Simulation summary

a-As-Te-Se-Ge (27 at.% Te, 20 at.% Se and 19 at.% Ge, balance As) by r2SCAN with HSE06's shift (remark: a learned potential made the glass; this method failed a lab check: Tauc gap, between like materials) => calculated Tauc gap 0.933 eV
amorphous tantalum aluminum titanium oxide (Ta$_{0.61}$Al$_{0.33}$Ti$_{0.06}$O$_{2.14}$) by r²SCAN (remark: a learned potential made the glass) => static dielectric constant 14.1
amorphous Si62Mg17La11Al10 oxynitride with 20% N by r²SCAN (remark: a learned potential made the glass) => static dielectric constant 8.61
amorphous silicon boron aluminum oxide (Si$_{0.67}$B$_{0.17}$Al$_{0.16}$O$_{1.835}$) by r2SCAN+rVV10 (remark: a learned potential made the glass) => density ρ 2.222 g/cm³, Young's modulus 62.3 GPa, mean coordination of the cations 3.86, avg. bond length 1.609 angstrom, formation energy E$_{f}$ -2.91 eV/atom
a-Te-Si-As-S (26 at.% Si, 14 at.% As and 12 at.% S, balance Te) by r²SCAN (remark: a learned potential made the glass) => static dielectric constant 10.3
a-Ge-S-Te (40 at.% S and 17 at.% Te, balance Ge) by r2SCAN with HSE06's shift (remark: a learned potential made the glass) => n(1550 nm) 3.181
amorphous silicon lanthanum aluminum oxide (Si$_{0.5}$La$_{0.34}$Al$_{0.16}$O$_{1.75}$) by r2SCAN+rVV10 (remark: a learned potential made the glass) => density ρ 3.977 g/cm³, Young's modulus 79.6 GPa, mean coordination of the cations 5.08, avg. bond length 2.073 angstrom, formation energy E$_{f}$ -3.32 eV/atom
a-S-Te-Ge (25.7 at.% Te and 22 at.% Ge, balance S) by r2SCAN+D3 (remark: a learned potential made the glass) => calculated gap without tail states 1.61 eV
a-SiBON (24.5 at.% Si, 15 at.% B, 38.1 at.% O and 22.4 at.% N) by r2SCAN+rVV10 (remark: a learned potential made the glass) => density ρ 2.321 g/cm³, Young's modulus 93.8 GPa, mean coordination of the cations 3.58, avg. bond length 1.592 angstrom, formation energy E$_{f}$ -2.04 eV/atom
amorphous Si80Al14P6 oxide by r²SCAN (remark: a learned potential made the glass) => static dielectric constant 3.98
a-S-Sb-Ge-As (23 at.% Sb, 14 at.% Ge and 5 at.% As, balance S) by r2SCAN with HSE06's shift (remark: a learned potential made the glass) => n(1550 nm) 2.566
a-Se-Ge-Te (29 at.% Ge and 23 at.% Te, balance Se) by r2SCAN with HSE06's shift (remark: a learned potential made the glass) => n(1550 nm) 2.904
amorphous Ge39As23Se31Te7 by r2SCAN+rVV10 (remark: a learned potential made the glass) => density ρ 4.841 g/cm³, Young's modulus 30.8 GPa, average coordination number 3.00, avg. bond length 2.481 angstrom, formation energy E$_{f}$ -0.0329 eV/atom
amorphous indium zinc hafnium tin oxide (In$_{0.43}$Zn$_{0.26}$Hf$_{0.2}$Sn$_{0.11}$O$_{1.525}$) by r2SCAN with HSE06's shift (remark: a learned potential made the glass) => n(633 nm) 2.074
amorphous hafnium silicon aluminum titanium oxide (Hf$_{0.58}$Si$_{0.25}$Al$_{0.11}$Ti$_{0.06}$O$_{1.945}$) by r2SCAN with HSE06's shift (remark: a learned potential made the glass) => calculated Tauc gap 4.63 eV, n(633 nm) 1.892
a-Ge-S-Te-As (31 at.% S, 16 at.% Te and 13 at.% As, balance Ge) by r2SCAN+rVV10 (remark: a learned potential made the glass) => density ρ 4.285 g/cm³, Young's modulus 29.9 GPa, average coordination number 2.92, avg. bond length 2.438 angstrom, formation energy E$_{f}$ -0.0776 eV/atom
amorphous hafnium niobium tantalum oxide (Hf$_{0.52}$Nb$_{0.37}$Ta$_{0.11}$O$_{2.24}$) by r2SCAN with HSE06's shift (remark: a learned potential made the glass) => calculated Tauc gap 4.33 eV, n(633 nm) 2.128
amorphous tantalum tungsten barium titanium oxide (Ta$_{0.33}$W$_{0.31}$Ba$_{0.19}$Ti$_{0.17}$O$_{2.285}$) by r²SCAN (remark: a learned potential made the glass) => static dielectric constant 14.3
amorphous As26Ge20Se54 by r2SCAN with HSE06's shift (remark: a learned potential made the glass) => n(1550 nm) 2.758
amorphous La50Al40Si10 oxide by r²SCAN (remark: a learned potential made the glass) => energy of formation -3.415 eV/atom
a-HfAlSiON (17.4 at.% Hf, 12.1 at.% Al, 8.3 at.% Si, 47.9 at.% O and 14.3 at.% N) by r2SCAN with HSE06's shift (remark: a learned potential made the glass) => calculated Tauc gap 4.42 eV, n(633 nm) 1.995
amorphous silicon calcium oxide (Si$_{0.68}$Ca$_{0.32}$O$_{1.68}$) by r2SCAN with HSE06's shift (remark: a learned potential made the glass) => calculated Tauc gap 6.55 eV, n(633 nm) 1.575
a-SiBON (30.3 at.% Si, 11.2 at.% B, 21.1 at.% O and 37.5 at.% N) by r²SCAN (remark: a learned potential made the glass) => static dielectric constant 6.00
amorphous indium tin tungsten oxide (In$_{0.52}$Sn$_{0.29}$W$_{0.19}$O$_{1.93}$) by r2SCAN with HSE06's shift (remark: a learned potential made the glass) => calculated Tauc gap 3.17 eV, n(633 nm) 2.075